DFT results

According to HSE06, interstitial H near the strained-Si0.75Ge0.25/Si(001) interface (pseudomorphic) (1.3 Å into the Si from interface 1, bonded to 2 Si at charge +1, bonded to 1 Si at charge -1) (remark: one site in one model; this method missed its lab check) has an effective correlation energy U (negative for negative-U behavior), charge state 0 of -0.29 eV.

At the r2SCAN level, a single O vacancy in the near-interface region of an amorphous Al2O3/(-201)-oriented β-Ga2O3 structure (d = 1.9 Å from interface 2 into a-Al2O3, local coordination 3 × Al) (remark: one site in one model; a lower structure may be missing; the same calculation in HSE06 missed its lab check) shows an effective correlation energy U (negative for negative-U behavior), charge state +1 of -1.21 eV.

According to r2SCAN, O2 as a molecular interstitial in an amorphous Ga2O3 matrix (averaged over void-adjacent sites) (remark: a learned potential made the glass; not checked against measurements, and a related check on crystals missed) has an effective U parameter (correlation energy) of -0.25 eV.

According to HISS, interstitial H near the interface of amorphous ZrO2 on amorphous Al2O3 (0.6 Å into the amorphous Al2O3 from interface 1, bonded to 1 O at charge +1, bonded to 2 Zr at charge -1) (remark: one site in one model; the same calculation in HSE06 missed its lab check) has an effective correlation energy U (negative for negative-U behavior), charge state 0 of -3.41 eV.

According to r2SCAN, an interstitially incorporated O2 molecule in underdense amorphous InGaZnO4 (density 5.24 g cm⁻³) (averaged over void-adjacent sites) (remark: a learned potential made the glass; not checked against measurements, and a related check on crystals missed) has an effective U parameter (correlation energy) of -0.07 eV.

According to DD-PBE0, the N dopant at the O site of amorphous In-Ga-O with cation ratio In:Ga = 3:1 (O site originally coordinated by Ga (1.97 Å) and three In (2.12, 2.19 and 2.32 Å)) (remark: a learned potential made the glass; not checked against measurements, and a related check on crystals missed; a single hole may be bound too weakly; one site in one model) has an effective U parameter (correlation energy) of 0.08 eV.

At the HISS level, an O vacancy near the interface of Hf0.5Zr0.5O2/SiO2 on the (001) surface of Si (0.4 Å into the amorphous SiO2 from interface 3, the second interface of SiO2 with Hf0.5Zr0.5O2, at a site bonded to 1 Hf + 1 Si + 1 Zr) (remark: one site in one model; not converged with the cell's size; the same calculation in HSE06 missed its lab check) shows an effective correlation energy U (negative for negative-U behavior), charge state +1 of -2.19 eV.

At the TASK level, an O vacancy near the interface of amorphous HfO2 on amorphous InGa3Zn2O8 (4.1 Å into the amorphous InGa3Zn2O8 from interface 1, at a site bonded to 1 Ga + 2 In) (remark: one site in one model; a nearby site is lower; a lower structure may be missing; the same calculation in HSE06 missed its lab check) shows an effective correlation energy U (negative for negative-U behavior), charge state +1 of -0.73 eV.

According to r2SCAN, N on O's site in amorphous In-Ga-Zn oxide (In:Ga:Zn = 2:1:1) (at an O site originally bonded to Zn at 1.94 Å, In at 2.12 Å, In at 2.14 Å, In at 2.19 Å) (remark: a learned potential made the glass; not checked against measurements, and a related check on crystals missed; a single hole may be bound too weakly; one site in one model) has an effective U parameter (correlation energy) of -0.02 eV.

According to HISS, near-interfacial V_O in an amorphous SiO2/InGaZnO4 bilayer, both layers amorphous (d = 5.6 Å from interface 1 into a-SiO2, local coordination 2 × Si) (remark: one site in one model; not converged with the cell's size; the same calculation in HSE06 missed its lab check) has an effective correlation energy U (negative for negative-U behavior), charge state +1 of 0.47 eV.

At the HSE06 level, a Si vacancy near the interface of SiO2 on Si(001) under 1.5% biaxial tension (2.1 Å into the Si from interface 1, Si coordination 4) (remark: one site in one model; the defect moves or rebonds away from this site; includes a wider rearrangement of the stack; a lower state of another sort isn't counted; this method missed its lab check) shows an effective correlation energy U (negative for negative-U behavior), charge state 0 of 0.99 eV and an effective correlation energy U (negative for negative-U behavior), charge state -1 of 0.03 eV.

According to HISS, an O-O dimer formed by self-trapped holes (peroxide, defect charge +2) in an amorphous oxide with cation ratio In:Ga:Zn = 1:1:2 (on atoms no more than a few Å from an O site at the VB top that originally had Zn–O bonds of 1.82 and 1.91 Å and one In–O bond of 2.14 Å) (remark: a learned potential made the glass; not checked against measurements, and a related check on crystals missed; a single hole may be bound too weakly; one site in one model; its electronic state is unsure) has an effective U parameter (correlation energy) of -1.45 eV.

At the HSE06 (relaxed in HSE06) level, an O2 molecule at an interstitial site in amorphous InGaZnO with an In:Ga:Zn ratio of 2:1:2 (at a site next to a void, relaxing in charge state 0 to triplet O2 with one O–Zn bond of 2.36 Å and the other O not bonded to any metal) (remark: a learned potential made the glass; not checked against measurements, and a related check on crystals missed; one site in one model) shows an effective U parameter (correlation energy) of 0.19 eV.

At the r2SCAN level, a Si dangling bond (backed by three Si, a model of the Pb1 centre) near the interface of Si4O5N2 on a Si(001) substrate (1.1 Å deep in Si, measured from interface 2) (remark: one site in one model; the same calculation in HSE06 failed its lab check) shows an effective correlation energy U (negative for negative-U behavior), charge state 0 of 1.02 eV.

At the TASK level, a Ga vacancy near the interface of Al2O3 on GaN(0001) (3.4 Å into the GaN from interface 1, the Ga face, (0001), of GaN against Al2O3, at a site bonded to 4 N) (remark: one site in one model; the same calculation in HSE06 missed its lab check) shows an effective correlation energy U (negative for negative-U behavior), charge state -1 of 0.32 eV.

According to HISS, a Si dangling bond (backed by three Si) near the interface of La-doped HfO2/SiO2 on Si(001) (0.7 Å into the Si from interface 1, the upper (001) face of Si against SiO2) (remark: one site in one model; the same calculation in HSE06 failed its lab check) has an effective correlation energy U (negative for negative-U behavior), charge state 0 of 1.09 eV.

According to HSE06, an interstitial O2 molecule in amorphous In-Ga-Zn oxide (In:Ga:Zn = 5:1:3) (at a site beside a void where it rests at charge 0 as a triplet O2 molecule, with O bonded to Zn at 2.47 Å, In at 2.64 Å, and O bonded to Zn at 2.40 Å) (remark: a learned potential made the glass; not checked against measurements, and a related check on crystals missed; one site in one model; includes a lasting rearrangement of the glass) has an effective U parameter (correlation energy) of 0.65 eV.

At the r2SCAN+rVV10 level, H at an interstitial site near the interface between the MoS2 monolayer and its amorphous HfO2 overlayer (interface 1, depth 4.3 Å into a-HfO2, CN(Hf) = 1 and CN(O) = 1 for charge +1, CN(Hf) = 2 for charge -1) (remark: one site in one model; its depth differs with its charge; the same calculation in HSE06 missed its lab check) shows an effective correlation energy U (negative for negative-U behavior), charge state 0 of -3.59 eV.

According to r2SCAN, the N dopant at the O site of amorphous In-Ga-O with cation ratio In:Ga = 2:1 (first shell of the O site before the defect is introduced: Ga at 1.90 Å, In at 2.03 and 2.18 Å) (remark: a learned potential made the glass; not checked against measurements, and a related check on crystals missed; a single hole may be bound too weakly; one site in one model) has an effective U parameter (correlation energy) of 0.24 eV.

At the HSE06 level, near-interfacial V_O in an amorphous HfO2/InGaZn4O7 bilayer, both layers amorphous (z = 4.0 Å into a-InGaZn4O7 (z = 0 at interface 1), bonding neighbors: 1 In, 3 Zn) (remark: one site in one model; a nearby site is lower; a lower state of another sort isn't counted; not converged with the cell's size; a lower structure may be missing; this method missed its lab check) shows an effective correlation energy U (negative for negative-U behavior), charge state +1 of -0.78 eV.

According to HISS, Si_C near the interface of SiO2 with the polar (0001) and (000-1) faces of 4H-SiC (3.0 Å inside 4H-SiC from interface 2, where its C face (000-1) meets SiO2, site bonded to 4 Si) (remark: one site in one model; the same calculation in HSE06 missed its lab check) has an effective correlation energy U (negative for negative-U behavior), charge state 0 of 3.47 eV and an effective correlation energy U (negative for negative-U behavior), charge state -1 of -0.51 eV.

According to HSE06, an O2 molecule at an interstitial site in amorphous InGaZnO with an In:Ga:Zn ratio of 1:3:2 (site next to a void, relaxing at q = 0 to triplet O2 with no O–metal bonds) (remark: a learned potential made the glass; not checked against measurements, and a related check on crystals missed; one site in one model) has an effective U parameter (correlation energy) of 0.28 eV.

At the TASK level, near-interfacial V_O in an amorphous Al2O3/In3GaZn2O8 bilayer, both layers amorphous (d = 4.2 Å from interface 1 into a-Al2O3, local coordination 3 × Al) (remark: one site in one model; not converged with the cell's size; a lower structure may be missing; the same calculation in HSE06 missed its lab check) shows an effective correlation energy U (negative for negative-U behavior), charge state +1 of -0.06 eV.

According to HISS, interstitial O in amorphous In-Ga oxide (In:Ga = 1:5) (at a site where it rests at charge 0 as a peroxide ion, with O bonded to Ga at 1.91 Å, Ga at 2.04 Å, and O bonded to Ga at 2.08 Å, Ga at 2.21 Å) (remark: a learned potential made the glass; not checked against measurements, and a related check on crystals missed; a single hole may be bound too weakly; one site in one model; includes a lasting rearrangement of the glass) has an effective U parameter (correlation energy) of -0.65 eV.